Computed values

crystal & symmetry & system & method & remark & net moment [μB per atom] & experiment \\
\hline
Cs$_2$RuClBr$_5$ & I4mm, no. 107 & - & OFR2 & - & 0.22 & - \\
L10 NiFe & P4/mmm & +1.2% shear strain between [001] and [100] & r²SCAN & - & 1.77 & unstrained Fe0.5Ni0.5 (alloy, Fm-3m): saturation moment per atom = 1.56 μB (single crystal, 300 K, disordered, volume magnetization) \\
cubic double perovskite Sr2MnWO6 & Fm-3m & - & PBEsol+U & - & 0.50 & - \\
Mg$_3$Mn$_2$HgTe$_6$ & P3m1, no. 156 & - & mTASK & not the ground state & 0.83 & - \\
V2S5 & C2/c & - & vdW-DF2 & - & 0.57 & - \\
SrCo2Ge2 & I4/mmm & on the lattice of SrRu2Ge2 & BLYP & - & 0.27 & - \\
Co$_2$Ni$_2$GeSi & P4mm, no. 99 & - & AM05 & - & 0.07 & - \\
D019 WCo$_3$ & - & biaxially strained by -2% in the (0001) plane & r²SCAN & - & 0.44 & - \\
MnAu$_2$Ga & Fm-3m, no. 225 & uniaxial [110] strain of +2.4%, laterally clamped & GGA-PBEsol & - & 0.98 & - \\
NbAl2Mn3 & P4/mmm & - & HSE & - & 1.48 & - \\
ordered Fe$_2$Sb$_{0.5}$As$_{0.5}$ & Imma, no. 74 & - & r²SCAN & - & 1.81 & - \\
kesterite-type Cu$_2$MnGeS$_4$ & - & - & GGA-PBEsol & - & 0.00 & - \\
TiAs (titanium arsenide) & P-6m2, no. 187 & (0001)-plane biaxial strain: -3%, cell clamped out of plane & WC & - & 0.34 & - \\
Co$_2$Si (dicobalt silicide) & Fm-3m, no. 225 & lattice fixed to that of Ir$_2$Si & r²SCAN & - & 0.50 & - \\
Co$_3$Cu & I4/mmm, no. 139 & - & GGA-PBEsol & - & 1.24 & - \\
Pt2RhCu3 & P4/mmm & - & r²SCAN & - & 0.23 & - \\
LiRuF$_6$ & P312, no. 149 & (11-20)-plane biaxial strain: +3%, cell clamped out of plane & DD-PBE0 & - & 0.38 & - \\
manganese aluminum boride MAB phase & - & - & r²SCAN+rVV10 & - & 0.19 & - \\
VPd$_3$ & Fmmm, no. 69 & - & GGA-PBEsol & - & 0.08 & - \\
CoPt5 & P4/mmm & - & r²SCAN+rVV10 & - & 0.60 & - \\
MnCr$_2$Se$_4$ & P-1, no. 2 & biaxially strained by -1% in the (001) plane & HISS & doubtful & 0.00 & - \\
ZrVNi2Ge4 & P4mm & on the lattice of ZrTiNi2Ge4 & r²SCAN+rVV10 & - & 0.22 & - \\
Nb$_2$Mn$_3$Ge & R-3m, no. 166 & - & GGA-PBEsol & - & 0.48 & - \\
CuSiO$_3$ (copper metasilicate) & Pmma, no. 51 & biaxially strained by +0.5% in the (001) plane & PBEsol+SOC & not the ground state & 0.20 & - \\
Ni$_8$Li$_3$Cu & P-3m1, no. 164 & - & r²SCAN+rVV10 & - & 0.38 & - \\
Fr$_2$RhF$_5$ & P4/mmm, no. 123 & - & LDA & - & 0.02 & - \\
Sr$_2$Fe$_2$OS$_2$Cl$_2$ & I4/mmm, no. 139 & -2% strain applied along the [001] axis & r²SCAN+rVV10 & - & 0.89 & - \\
Mn$_2$FeIn & F-43m, no. 216 & - & LDA & not the ground state & 2.02 & - \\
TaCo & Pm-3m, no. 221 & lattice fixed to that of VCo & WC+SOC & - & 0.00 & - \\
PbNi2Sn2O7 & I4/mmm & - & HSE & not the ground state & 0.33 & - \\
Ba$_3$NiO$_4$ & R-3c, no. 167 & -2.4% strain applied along the [11-20] axis & HSE & - & 0.25 & - \\
CoCu & Pm-3m, no. 221 & - & r²SCAN & - & 0.89 & - \\